Relaxed structures from a DFT study of interstitial N in Ga7AlAs8 (F-43m)

They can include metastable forms and reference structures, such as a clean host or a free molecule. Learned potentials proposed many of the starting structures, and made any amorphous part.

A periodic cell (Al4As32Ga28N, net moment 1 μB), relaxed in HSE06 with forces of up to 0.18 eV/Å left:
65
Lattice="0 11.3396 0 -11.3396 0 0 0 0 11.3396" pbc="T T T"
Al -0.061 5.662 0.039
Ga -2.838 8.441 0.025
As -4.243 9.974 1.334
As -7.134 1.347 1.357
As -1.41 1.403 1.391
As -4.291 4.147 1.365
As -9.933 4.243 1.393
As -7.083 7.061 1.419
As -9.948 9.859 1.403
As -1.559 6.978 1.539
Ga -5.83 8.73 2.697
Ga -8.601 0.021 2.804
Ga -2.837 0.005 2.815
Ga -11.333 2.813 2.813
Ga -5.728 2.753 2.776
Ga -8.508 5.633 2.83
Ga -0.042 8.438 2.816
Ga -2.986 5.417 2.964
As -4.252 1.41 4.231
As -7.138 4.147 4.211
N -4.305 6.008 4.169
As -9.923 7.06 4.235
As -7.181 10.019 4.24
As -1.357 9.967 4.219
As -9.957 1.417 4.253
As -1.386 4.16 4.28
As -4.418 7.783 4.408
Al -5.476 5.415 5.438
Ga -11.334 5.643 5.649
Ga -8.458 8.447 5.64
Ga -5.677 0.025 5.657
Ga -8.529 2.797 5.667
Ga -2.799 2.755 5.706
Al -11.291 11.309 5.678
Ga -2.686 8.707 5.818
As -6.933 6.987 6.907
As -7.108 1.397 7.094
As -1.379 1.35 7.111
As -9.916 4.242 7.078
As -4.227 4.166 7.107
As -1.415 7.054 7.082
As -9.894 9.851 7.074
As -4.254 10.003 7.144
Ga -8.444 5.677 8.428
Ga -5.656 8.441 8.43
Ga -11.326 2.82 8.499
Ga -5.684 2.812 8.505
Ga -2.847 5.635 8.497
Ga -11.327 8.465 8.513
Ga -8.513 11.292 8.497
Ga -2.824 0.01 8.568
As -9.93 1.383 9.912
As -4.271 1.413 9.919
As -7.096 4.247 9.905
As -1.411 4.237 9.912
As -9.926 7.026 9.914
As -4.256 7.06 9.91
As -7.088 9.845 9.869
As -1.422 9.868 9.938
Ga -8.52 2.822 11.31
Ga -2.835 2.801 11.304
Ga -5.662 5.643 11.33
Ga -8.513 8.456 11.315
Al -5.7 11.312 11.262
Ga -0.002 11.296 11.331

A periodic cell (Al4As32Ga28N, charge -3), relaxed in HSE06 with forces of up to 0.24 eV/Å left:
65
Lattice="0 11.3396 0 -11.3396 0 0 0 0 11.3396" pbc="T T T"
Al -5.719 0.017 0.022
Ga -8.461 2.778 0.029
Al -0.041 5.699 0.041
Ga -2.785 8.452 0.046
As -4.251 4.253 1.25
As -1.415 1.413 1.415
As -9.926 4.239 1.357
As -7.087 7.087 1.421
As -9.926 9.908 1.429
As -4.246 9.928 1.357
As -6.985 1.497 1.483
As -1.522 6.966 1.524
Ga -8.467 0.043 2.77
Ga -11.274 2.817 2.829
Ga -8.582 5.677 2.812
Ga -0.045 8.452 2.786
Ga -5.68 8.585 2.818
Ga -2.822 11.277 2.823
Ga -5.404 3.139 3.122
Ga -3.123 5.423 3.123
As -4.243 1.269 4.245
As -7.135 9.938 4.245
As -1.357 9.927 4.247
As -9.926 1.352 4.253
As -7.277 4.268 4.253
N -4.292 4.302 4.294
As -1.25 4.254 4.251
As -9.922 7.133 4.252
As -4.268 7.292 4.268
Ga -3.12 3.138 5.405
Al -5.373 5.384 5.375
Al -0.022 0.017 5.72
Ga -8.568 2.817 5.67
Ga -11.276 5.678 5.687
Ga -8.442 8.453 5.7
Ga -2.818 8.585 5.681
Ga -5.675 11.294 5.676
As -1.483 1.497 6.987
As -6.957 6.965 6.957
As -7.084 1.423 7.085
As -9.915 4.247 7.133
As -1.421 7.087 7.088
As -9.904 9.901 7.071
As -4.245 9.939 7.135
As -4.251 4.267 7.28
Ga -5.699 8.453 8.441
Ga -2.77 0.044 8.468
Ga -0.028 2.778 8.46
Ga -8.452 5.718 8.452
Ga -11.327 8.501 8.512
Ga -8.501 11.326 8.502
Ga -5.67 2.818 8.57
Ga -2.811 5.677 8.584
As -9.918 1.416 9.918
As -4.253 1.352 9.927
As -7.134 4.247 9.917
As -1.356 4.238 9.926
As -9.924 7.057 9.925
As -4.251 7.135 9.924
As -7.069 9.9 9.904
As -1.429 9.908 9.926
Ga -2.828 2.816 11.275
Ga -5.686 5.678 11.276
Ga -8.511 8.502 11.328
Ga -11.334 11.323 11.333

A periodic cell (Al4As32Ga28N, charge +3), relaxed in HSE06 with forces of up to 0.23 eV/Å left:
65
Lattice="0 11.3396 0 -11.3396 0 0 0 0 11.3396" pbc="T T T"
Al -11.327 5.655 0.009
Al -5.656 11.322 0.005
As -4.196 4.201 1.288
As -7.111 7.116 1.286
As -7.092 1.385 1.399
As -1.389 1.384 1.432
As -9.923 4.22 1.402
As -1.397 7.101 1.403
As -9.927 9.925 1.432
As -4.214 9.915 1.406
Ga -5.551 2.749 2.665
Ga -2.755 5.555 2.678
Ga -8.561 5.762 2.667
Ga -5.759 8.554 2.68
Ga -8.512 0.005 2.829
Ga -11.309 2.8 2.828
Ga -0.002 8.501 2.83
Ga -2.813 11.311 2.832
As -6.919 4.391 3.917
As -4.445 6.864 4
As -4.238 1.419 4.24
As -1.408 4.243 4.239
As -9.896 7.073 4.239
As -7.068 9.906 4.24
As -9.855 1.459 4.286
As -1.492 9.82 4.274
N -5.699 5.604 4.607
Ga -5.662 -0.001 5.629
Ga -2.814 2.825 5.641
Ga -8.348 2.963 5.609
Ga -11.316 5.651 5.629
Ga -8.489 8.5 5.638
Al -0.004 11.307 5.637
Ga -2.959 8.351 5.688
Al -5.583 5.731 6.386
As -7.047 1.444 7.048
As -1.393 1.401 7.047
As -9.87 4.265 7.047
As -9.908 9.92 7.049
As -1.418 7.032 7.068
As -4.281 9.894 7.063
As -4.102 4.137 7.29
As -7.176 7.213 7.288
Ga -8.501 0.025 8.438
Ga -11.288 2.81 8.435
Ga -0.009 8.512 8.433
Ga -2.802 11.302 8.431
Ga -5.661 2.75 8.567
Ga -8.562 5.651 8.564
Ga -2.727 5.655 8.6
Ga -5.656 8.585 8.597
As -4.213 1.327 9.922
As -9.91 1.404 9.894
As -7.091 4.221 9.918
As -1.313 4.209 9.933
As -9.986 7.096 9.92
As -4.221 7.092 9.918
As -1.399 9.916 9.896
As -7.105 9.995 9.932
Ga -2.751 2.75 11.246
Ga -8.565 8.56 11.245
Ga -8.506 2.806 11.313
Ga -5.657 5.655 11.263
Ga -2.808 8.507 11.308
Ga -11.323 11.33 11.297

A periodic cell (Al4As32Ga28N, charge -2, net moment 1 μB), relaxed in HSE06 with forces of up to 0.31 eV/Å left:
65
Lattice="0 11.3396 0 -11.3396 0 0 0 0 11.3396" pbc="T T T"
Al -5.704 0.023 0.019
Ga -8.467 2.796 0.022
Al -0.038 5.716 0.039
Ga -2.779 8.456 0.036
As -4.256 4.253 1.298
As -1.416 1.41 1.415
As -9.931 4.251 1.365
As -7.084 7.097 1.413
As -9.919 9.918 1.423
As -4.244 9.923 1.351
As -7.001 1.494 1.482
As -1.519 6.976 1.521
Ga -8.479 0.044 2.789
Ga -11.297 2.826 2.822
Ga -8.562 5.684 2.795
Ga -0.034 8.456 2.779
Ga -5.683 8.589 2.811
Ga -2.808 11.257 2.809
Ga -5.438 3.027 3.083
Ga -3.133 5.453 3.13
As -4.242 1.229 4.244
As -7.233 4.272 4.242
As -9.928 7.112 4.242
As -7.141 9.928 4.246
As -1.349 9.923 4.244
As -9.929 1.383 4.252
N -4.321 4.272 4.322
As -1.302 4.253 4.256
As -4.275 7.299 4.276
Ga -3.085 3.027 5.444
Al -5.396 5.423 5.401
Al -0.017 0.023 5.704
Ga -8.543 2.819 5.672
Ga -11.293 5.677 5.688
Ga -8.46 8.449 5.696
Ga -2.809 8.589 5.683
Ga -5.684 11.269 5.684
As -1.481 1.494 7.001
As -6.965 6.981 6.966
As -7.078 1.416 7.08
As -9.907 4.255 7.121
As -1.413 7.096 7.085
As -9.906 9.911 7.069
As -4.245 9.928 7.14
As -4.241 4.272 7.241
Ga -2.79 0.044 8.478
Ga -5.671 2.818 8.547
Ga -0.019 2.796 8.466
Ga -8.455 5.73 8.455
Ga -5.695 8.449 8.459
Ga -11.324 8.512 8.508
Ga -8.499 11.327 8.5
Ga -2.794 5.684 8.567
As -9.915 1.414 9.915
As -4.252 1.382 9.931
As -1.361 4.25 9.931
As -7.124 4.254 9.909
As -9.922 7.072 9.923
As -4.242 7.114 9.929
As -7.067 9.912 9.906
As -1.424 9.919 9.92
Ga -2.82 2.826 11.295
Ga -5.689 5.677 11.291
Ga -8.507 8.512 11.323
Ga -11.332 11.327 11.332

A periodic cell (Al4As32Ga28N, charge +2, net moment 1 μB), relaxed in HSE06 with forces of up to 0.57 eV/Å left:
65
Lattice="0 11.3396 0 -11.3396 0 0 0 0 11.3396" pbc="T T T"
Ga -2.832 8.509 0.005
Ga -0.005 11.331 0.006
As -7.105 1.341 1.298
As -9.999 4.226 1.298
As -4.201 4.284 1.345
As -7.055 7.12 1.361
As -1.441 7.098 1.448
As -1.39 1.409 1.463
As -9.925 9.947 1.462
As -4.243 9.894 1.451
Ga -5.481 2.609 2.571
Ga -8.755 5.856 2.582
Ga -8.477 0.027 2.848
Ga -0.034 8.535 2.847
Ga -2.813 11.311 2.849
Ga -11.311 2.857 2.85
Ga -2.868 5.689 2.868
Ga -5.648 8.463 2.873
As -7.193 4.154 3.471
As -1.424 4.26 4.24
As -7.077 9.912 4.24
As -4.237 1.402 4.267
As -9.762 1.573 4.274
As -4.386 6.945 4.339
As -9.948 7.112 4.271
As -1.404 9.941 4.303
N -7.023 4.264 5.223
Al -11.267 0.07 5.647
Ga -2.884 8.45 5.644
Ga -2.821 2.85 5.664
Ga -0.023 5.665 5.657
Ga -8.487 8.518 5.665
Ga -5.674 11.318 5.655
Ga -8.367 2.972 5.894
Al -5.819 5.506 5.863
As -1.409 1.413 7.06
As -4.211 4.223 7.137
As -7.11 7.119 7.128
As -1.418 7.098 7.076
As -9.922 9.93 7.062
As -4.236 9.92 7.07
As -7.03 1.368 7.154
As -9.966 4.31 7.151
Ga -5.61 2.803 8.54
Ga -0.013 2.811 8.494
Ga -8.53 5.728 8.538
Ga -2.817 5.676 8.49
Ga -5.66 8.52 8.482
Ga -0.005 8.526 8.479
Ga -8.526 11.321 8.5
Ga -2.81 11.33 8.479
As -9.941 1.397 9.916
As -7.077 4.259 9.888
As -1.417 4.26 9.901
As -4.23 7.111 9.896
As -7.076 9.912 9.906
As -1.416 9.918 9.929
As -4.211 1.374 9.954
As -9.963 7.122 9.953
Ga -8.5 2.835 11.26
Ga -2.765 2.796 11.312
Ga -5.658 5.678 11.263
Al -0.074 5.705 11.31
Ga -8.541 8.562 11.318
Al -5.629 11.262 11.31

A periodic cell (Al4As32Ga28N, charge +1, net moment 2 μB), relaxed in HSE06 with forces of up to 0.30 eV/Å left:
65
Lattice="0 11.3396 0 -11.3396 0 0 0 0 11.3396" pbc="T T T"
Ga -5.627 5.679 0.007
Ga -11.31 11.302 0.007
Al -11.169 5.879 0.187
As -10.099 3.486 1.164
As -6.994 1.345 1.447
As -1.471 1.335 1.404
As -4.221 4.262 1.417
As -7.036 7.143 1.374
As -9.895 9.903 1.42
As -4.234 9.899 1.416
N -9.941 5.246 1.457
As -1.427 7.163 1.466
Ga -8.602 5.866 2.734
Ga -5.663 2.879 2.832
Ga -2.823 5.686 2.83
Ga -8.488 11.304 2.833
Ga -5.638 8.503 2.855
Ga -0.021 8.573 2.881
Ga -2.885 11.315 2.875
Ga -0.192 2.583 3.053
As -7.179 4.315 4.131
As -9.879 1.348 4.319
As -4.258 1.454 4.263
As -1.409 4.276 4.277
As -4.241 7.072 4.266
As -9.942 7.154 4.286
As -7.057 9.921 4.26
As -1.432 9.963 4.301
Ga -8.474 2.872 5.645
Al -5.696 5.651 5.629
Ga -5.646 0.006 5.671
Ga -2.827 2.842 5.695
Ga -11.305 5.68 5.69
Ga -8.471 8.51 5.682
Ga -2.83 8.493 5.686
Al -0.011 11.333 5.74
As -7.055 1.448 7.062
As -1.385 1.468 7.128
As -9.891 4.254 7.086
As -4.223 4.283 7.085
As -7.057 7.078 7.077
As -1.397 7.084 7.097
As -9.903 9.899 7.083
As -4.221 9.938 7.092
Ga -8.451 11.305 8.433
Ga -2.806 0.021 8.507
Ga -5.614 2.837 8.482
Ga -8.492 5.686 8.491
Ga -11.328 8.505 8.504
Ga -5.629 8.493 8.485
Ga -11.303 2.885 8.551
Ga -2.761 5.659 8.555
As -9.901 1.33 9.852
As -4.201 1.448 9.931
As -7.034 4.281 9.892
As -9.863 7.137 9.908
As -4.219 7.084 9.918
As -1.4 9.925 9.917
As -7.016 9.956 9.885
As -1.257 4.334 10.061
Ga -8.224 2.561 11.103
Ga -2.777 2.88 11.334
Ga -2.82 8.513 11.331
Ga -8.441 8.562 11.295
Al -5.587 11.322 11.322

A periodic cell (Al4As32Ga28N, charge +1), relaxed in DD-RSH-CAM with forces of up to 0.45 eV/Å left:
65
Lattice="0 11.3396 0 -11.3396 0 0 0 0 11.3396" pbc="T T T"
Ga -5.633 5.663 0.002
Al -11.123 5.897 0.174
As -7.028 1.349 1.439
As -1.435 1.35 1.397
As -9.931 3.531 1.42
As -4.221 4.254 1.415
N -9.909 5.296 1.403
As -1.424 7.149 1.439
As -7.012 7.152 1.37
As -9.896 9.894 1.411
As -4.235 9.93 1.411
Ga -8.608 5.913 2.718
Ga -5.677 2.873 2.816
Ga -2.818 5.685 2.819
Ga -8.484 11.286 2.838
Ga -5.624 8.511 2.853
Ga -0.022 8.556 2.866
Ga -2.865 11.335 2.868
Ga -0.141 2.62 3.057
As -7.198 4.305 4.113
As -4.263 1.456 4.25
As -9.88 1.305 4.341
As -1.421 4.273 4.276
As -9.955 7.148 4.297
As -4.245 7.058 4.267
As -7.054 9.908 4.271
As -1.431 9.954 4.291
Ga -8.484 2.863 5.638
Al -5.706 5.639 5.618
Ga -5.649 0.013 5.668
Ga -2.838 2.844 5.692
Ga -11.315 5.667 5.691
Ga -8.482 8.502 5.687
Ga -2.836 8.491 5.677
Al -0.02 11.314 5.744
As -7.057 1.453 7.061
As -1.398 1.452 7.116
As -9.893 4.248 7.085
As -4.224 4.292 7.092
As -7.048 7.072 7.068
As -1.406 7.078 7.09
As -9.903 9.906 7.082
As -4.23 9.934 7.085
Ga -8.451 11.314 8.435
Ga -2.822 0.019 8.507
Ga -11.309 2.868 8.534
Ga -5.626 2.852 8.491
Ga -8.487 5.683 8.482
Ga -11.334 8.511 8.489
Ga -5.623 8.485 8.485
Ga -2.732 5.648 8.572
As -9.927 1.316 9.845
As -4.211 1.452 9.935
As -7.059 4.274 9.902
As -9.87 7.148 9.871
As -4.218 7.066 9.915
As -1.419 9.913 9.908
As -7.011 9.957 9.878
As -1.216 4.31 10.088
Ga -8.336 2.618 11.139
Ga -2.77 2.876 11.338
Ga -2.837 8.509 11.336
Ga -8.44 8.551 11.282
Ga -11.319 11.286 11.335
Al -5.608 11.338 11.319

A periodic cell (Al4As32Ga28N, net moment 1 μB), relaxed in DD-RSH-CAM with forces of up to 0.37 eV/Å left:
65
Lattice="0 11.3396 0 -11.3396 0 0 0 0 11.3396" pbc="T T T"
Ga -2.753 2.863 0.004
Ga -5.632 5.663 0.005
Ga -11.32 11.303 0.002
Al -11.12 5.902 0.208
As -10.071 3.564 1.245
As -6.998 1.345 1.433
As -1.474 1.312 1.424
As -4.215 4.248 1.416
As -7.014 7.145 1.377
As -1.431 7.166 1.449
As -9.893 9.901 1.415
As -4.248 9.901 1.41
N -9.92 5.345 1.458
Ga -8.604 5.891 2.716
Ga -5.674 2.874 2.831
Ga -2.811 5.681 2.825
Ga -5.634 8.502 2.849
Ga -8.485 11.311 2.836
Ga -0.018 8.562 2.878
Ga -2.892 11.307 2.858
Ga -0.12 2.608 2.976
As -7.189 4.323 4.123
As -1.391 4.255 4.245
As -9.893 1.331 4.332
As -4.254 1.454 4.258
As -4.245 7.061 4.27
As -9.937 7.157 4.297
As -7.056 9.918 4.265
As -1.436 9.96 4.299
Ga -8.482 2.867 5.634
Al -5.703 5.637 5.624
Ga -5.649 0.016 5.67
Ga -2.815 2.851 5.681
Ga -11.307 5.665 5.674
Ga -8.475 8.506 5.688
Ga -2.825 8.484 5.684
Al -0.008 11.327 5.738
As -7.067 1.447 7.064
As -1.386 1.462 7.121
As -9.897 4.247 7.091
As -4.224 4.285 7.083
As -7.046 7.073 7.077
As -1.399 7.064 7.094
As -9.906 9.901 7.076
As -4.225 9.934 7.083
Ga -8.465 11.304 8.437
Ga -2.814 0.022 8.504
Ga -5.628 2.846 8.489
Ga -8.485 5.676 8.493
Ga -11.33 8.505 8.49
Ga -5.622 8.489 8.491
Ga -11.303 2.874 8.565
Ga -2.743 5.632 8.568
As -9.899 1.321 9.853
As -4.207 1.452 9.934
As -7.055 4.26 9.911
As -9.874 7.139 9.88
As -4.218 7.063 9.913
As -1.41 9.919 9.908
As -7.017 9.952 9.883
As -1.226 4.341 10.091
Ga -8.332 2.62 11.186
Ga -8.441 8.542 11.29
Ga -2.833 8.511 11.331
Al -5.597 11.327 11.322

A periodic cell (Al4As32Ga28N, charge -1), relaxed in DD-RSH-CAM with forces of up to 0.32 eV/Å left:
65
Lattice="0 11.3396 0 -11.3396 0 0 0 0 11.3396" pbc="T T T"
Ga -2.842 8.455 0
Al -0.085 5.663 0.062
As -4.28 4.153 1.335
As -4.233 9.984 1.322
As -7.118 1.365 1.375
As -1.401 1.405 1.382
As -9.928 4.251 1.391
As -7.057 7.078 1.417
As -9.937 9.876 1.409
As -1.549 7.015 1.527
Ga -5.712 8.669 2.735
Ga -8.56 0.002 2.828
Ga -2.832 0.014 2.812
Ga -11.305 2.796 2.817
Ga -5.711 2.793 2.792
Ga -8.499 5.655 2.823
Ga -0.023 8.453 2.824
Ga -2.927 5.43 2.904
As -4.255 1.417 4.238
As -7.125 4.197 4.223
N -4.203 5.863 4.169
As -9.911 7.072 4.246
As -7.147 9.97 4.24
As -1.344 9.983 4.213
As -9.93 1.405 4.264
As -1.355 4.156 4.259
As -4.587 7.639 4.567
Al -5.458 5.5 5.436
Ga -11.335 5.646 5.648
Ga -5.68 0.009 5.659
Ga -8.52 2.83 5.669
Ga -2.811 2.795 5.692
Ga -8.429 8.425 5.68
Ga -2.753 8.665 5.69
Al -11.297 11.322 5.683
As -7.018 6.899 6.995
As -1.434 7.078 7.04
As -7.106 1.409 7.086
As -1.396 1.363 7.1
As -4.243 4.2 7.104
As -9.924 4.253 7.093
As -9.896 9.864 7.066
As -4.26 9.969 7.122
Ga -5.697 8.422 8.404
Ga -2.85 0 8.538
Ga -11.335 2.823 8.49
Ga -5.689 2.833 8.5
Ga -8.523 5.711 8.504
Ga -2.842 5.655 8.479
Ga -0.003 8.468 8.488
Ga -8.509 11.302 8.491
As -9.931 1.388 9.905
As -4.285 1.405 9.908
As -1.412 4.248 9.907
As -7.116 4.253 9.906
As -4.264 7.072 9.89
As -7.082 9.858 9.873
As -1.427 9.879 9.916
As -9.989 7.051 9.972
Ga -8.515 2.821 11.314
Ga -2.838 2.794 11.284
Ga -5.666 5.646 11.315
Ga -8.505 8.467 11.325
Al -5.704 11.32 11.274
Ga 0 11.296 11.322

A periodic cell (Al4As32Ga28N, charge -3), relaxed in DD-RSH-CAM with forces of up to 0.16 eV/Å left:
65
Lattice="0 11.3396 0 -11.3396 0 0 0 0 11.3396" pbc="T T T"
Al -5.718 0.016 0.02
Ga -8.462 2.779 0.029
Al -0.042 5.697 0.043
Ga -2.785 8.454 0.048
As -4.249 4.253 1.246
As -1.419 1.418 1.419
As -9.925 4.242 1.357
As -7.083 7.083 1.425
As -9.925 9.907 1.424
As -4.249 9.931 1.357
As -6.974 1.501 1.485
As -1.528 6.955 1.528
Ga -8.466 0.043 2.768
Ga -11.273 2.815 2.827
Ga -8.582 5.679 2.812
Ga -0.047 8.453 2.785
Ga -5.682 8.585 2.817
Ga -2.821 11.278 2.822
Ga -5.399 3.143 3.126
Ga -3.131 5.415 3.132
As -4.243 1.266 4.245
As -1.246 4.253 4.25
As -9.925 7.134 4.25
As -7.134 9.938 4.245
As -1.355 9.931 4.249
As -9.927 1.351 4.255
As -7.279 4.269 4.255
N -4.293 4.299 4.294
As -4.272 7.292 4.272
Ga -3.125 3.143 5.4
Al -5.368 5.376 5.37
Al -0.02 0.016 5.719
Ga -8.57 2.817 5.672
Ga -11.276 5.678 5.686
Ga -8.444 8.454 5.698
Ga -2.816 8.585 5.682
Ga -5.676 11.294 5.676
As -1.484 1.501 6.975
As -6.949 6.964 6.951
As -7.078 1.429 7.079
As -9.917 4.249 7.135
As -1.424 7.082 7.084
As -9.905 9.904 7.074
As -4.245 9.938 7.134
As -4.254 4.269 7.281
Ga -5.697 8.454 8.444
Ga -2.768 0.043 8.466
Ga -0.028 2.779 8.462
Ga -8.451 5.72 8.451
Ga -11.33 8.496 8.508
Ga -8.496 11.333 8.497
Ga -5.672 2.817 8.572
Ga -2.811 5.679 8.584
As -9.918 1.41 9.919
As -4.255 1.35 9.928
As -7.135 4.249 9.918
As -1.355 4.242 9.926
As -9.928 7.056 9.928
As -4.249 7.134 9.926
As -7.073 9.904 9.906
As -1.424 9.907 9.926
Ga -2.826 2.815 11.273
Ga -5.686 5.678 11.276
Ga -8.508 8.496 11.331
Ga -11.338 11.326 11.338

A periodic cell (Al4As32Ga28N, net moment 1 μB), relaxed in DD-RSH-CAM with forces of up to 0.19 eV/Å left:
65
Lattice="0 11.3396 0 -11.3396 0 0 0 0 11.3396" pbc="T T T"
Al -0.08 5.66 0.047
Ga -2.845 8.446 0.005
As -4.233 9.961 1.349
As -7.114 1.353 1.374
As -1.407 1.41 1.378
As -9.938 4.242 1.379
As -4.28 4.167 1.371
As -7.087 7.063 1.397
As -9.932 9.884 1.401
As -1.53 7.019 1.524
Ga -5.789 8.671 2.702
Ga -2.831 0.021 2.808
Ga -11.303 2.79 2.809
Ga -5.711 2.773 2.793
Ga -8.524 5.646 2.81
Ga -0.004 8.459 2.816
Ga -8.557 11.337 2.825
Ga -2.86 5.419 2.907
N -4.226 5.904 4.15
As -4.257 1.406 4.237
As -7.13 4.196 4.197
As -9.916 7.065 4.24
As -1.314 10.009 4.189
As -9.915 1.414 4.264
As -1.347 4.139 4.288
As -7.153 9.957 4.259
As -4.591 7.65 4.601
Al -5.554 5.532 5.467
Ga -5.672 0 5.66
Ga -8.511 2.833 5.677
Ga -2.812 2.766 5.694
Ga -11.32 5.645 5.658
Ga -8.453 8.418 5.685
Ga -2.677 8.687 5.676
Al -11.279 11.332 5.687
As -7.048 6.918 7.03
As -1.42 7.078 7.043
As -7.097 1.403 7.082
As -1.394 1.352 7.105
As -9.927 4.238 7.101
As -4.237 4.215 7.062
As -9.895 9.863 7.072
As -4.25 9.936 7.099
Ga -5.689 8.422 8.42
Ga -5.686 2.838 8.483
Ga -0.003 2.814 8.502
Ga -8.53 5.677 8.524
Ga -2.846 5.661 8.467
Ga -0.002 8.476 8.496
Ga -8.506 11.304 8.491
Ga -2.845 11.322 8.537
As -9.927 1.385 9.907
As -4.278 1.408 9.901
As -7.101 4.238 9.918
As -1.424 4.256 9.898
As -4.261 7.064 9.895
As -7.077 9.863 9.87
As -1.43 9.874 9.929
As -9.984 7.05 9.962
Ga -8.513 2.81 11.318
Ga -2.834 2.807 11.288
Ga -5.659 5.644 11.318
Ga -8.514 8.48 11.308
Al -5.696 11.314 11.277
Ga -0.003 11.301 11.32

A periodic cell (Al4As32Ga28N, charge +3), relaxed in DD-RSH-CAM with forces of up to 0.29 eV/Å left:
65
Lattice="0 11.3396 0 -11.3396 0 0 0 0 11.3396" pbc="T T T"
Al -11.329 5.655 0.011
Al -5.656 11.322 0.007
As -4.195 4.203 1.286
As -7.11 7.117 1.284
As -7.092 1.381 1.397
As -1.389 1.383 1.435
As -9.927 4.22 1.401
As -1.393 7.102 1.401
As -9.928 9.925 1.436
As -4.213 9.919 1.404
Ga -5.551 2.749 2.665
Ga -2.755 5.557 2.681
Ga -8.561 5.761 2.667
Ga -5.755 8.554 2.682
Ga -8.513 0.005 2.833
Ga -11.309 2.799 2.833
Ga -0.002 8.502 2.835
Ga -2.812 11.311 2.836
As -6.911 4.399 3.917
As -4.454 6.856 4.002
As -4.239 1.42 4.241
As -1.408 4.244 4.24
As -9.895 7.072 4.24
As -7.067 9.906 4.24
As -9.854 1.46 4.297
As -1.495 9.817 4.283
N -5.7 5.603 4.613
Ga -5.662 -0.001 5.629
Ga -2.814 2.826 5.64
Ga -8.338 2.973 5.602
Ga -11.316 5.652 5.629
Ga -8.488 8.5 5.637
Al -0.006 11.306 5.634
Ga -2.972 8.339 5.681
Al -5.583 5.731 6.387
As -7.048 1.447 7.044
As -1.39 1.4 7.042
As -9.867 4.264 7.042
As -9.91 9.924 7.044
As -1.422 7.033 7.064
As -4.28 9.891 7.059
As -4.102 4.138 7.29
As -7.176 7.213 7.287
Ga -8.501 0.028 8.434
Ga -11.285 2.81 8.431
Ga -0.011 8.513 8.429
Ga -2.802 11.3 8.427
Ga -5.662 2.748 8.568
Ga -8.564 5.649 8.565
Ga -2.724 5.656 8.601
Ga -5.655 8.588 8.598
As -4.215 1.321 9.924
As -9.91 1.404 9.893
As -7.092 4.221 9.917
As -1.307 4.208 9.934
As -9.992 7.094 9.923
As -4.22 7.092 9.916
As -1.398 9.916 9.895
As -7.105 10.001 9.934
Ga -2.75 2.748 11.246
Ga -8.566 8.562 11.246
Ga -8.506 2.805 11.313
Ga -5.657 5.656 11.262
Ga -2.808 8.507 11.307
Ga -11.323 11.33 11.298

A periodic cell (Al4As32Ga28N, charge -2, net moment 1 μB), relaxed in DD-RSH-CAM with forces of up to 0.44 eV/Å left:
65
Lattice="0 11.3396 0 -11.3396 0 0 0 0 11.3396" pbc="T T T"
Al -5.707 0.025 0.022
Ga -8.465 2.793 0.024
Al -0.043 5.716 0.043
Ga -2.776 8.451 0.038
As -4.257 4.253 1.297
As -4.245 9.925 1.344
As -1.415 1.409 1.414
As -9.933 4.252 1.361
As -7.084 7.098 1.412
As -9.919 9.918 1.426
As -6.988 1.502 1.487
As -1.527 6.963 1.529
Ga -8.477 0.049 2.785
Ga -11.298 2.824 2.82
Ga -8.562 5.685 2.793
Ga -0.036 8.451 2.777
Ga -5.686 8.593 2.808
Ga -2.806 11.255 2.806
Ga -5.435 3.023 3.085
Ga -3.135 5.454 3.132
As -4.243 1.221 4.244
As -7.229 4.274 4.241
As -9.928 7.112 4.242
As -7.147 9.929 4.245
As -1.343 9.925 4.245
As -9.931 1.38 4.256
N -4.321 4.276 4.322
As -1.301 4.253 4.257
As -4.277 7.304 4.278
Ga -3.087 3.023 5.441
Al -5.394 5.424 5.399
Al -0.02 0.026 5.707
Ga -8.541 2.818 5.673
Ga -11.293 5.678 5.69
Ga -8.459 8.446 5.697
Ga -2.806 8.593 5.686
Ga -5.687 11.265 5.686
As -1.486 1.502 6.988
As -6.956 6.974 6.956
As -7.078 1.415 7.08
As -9.906 4.255 7.124
As -1.413 7.098 7.085
As -9.907 9.914 7.064
As -4.245 9.93 7.146
As -4.24 4.274 7.237
Ga -2.786 0.049 8.476
Ga -5.673 2.818 8.546
Ga -0.021 2.793 8.463
Ga -8.453 5.734 8.453
Ga -5.697 8.446 8.458
Ga -11.323 8.513 8.51
Ga -8.5 11.327 8.501
Ga -2.792 5.686 8.567
As -9.915 1.416 9.916
As -4.255 1.378 9.933
As -7.126 4.253 9.908
As -1.357 4.251 9.932
As -9.927 7.067 9.927
As -4.242 7.115 9.93
As -7.062 9.914 9.907
As -1.427 9.918 9.92
Ga -2.819 2.825 11.296
Ga -5.691 5.678 11.291
Ga -8.508 8.514 11.322
Ga -11.331 11.326 11.331
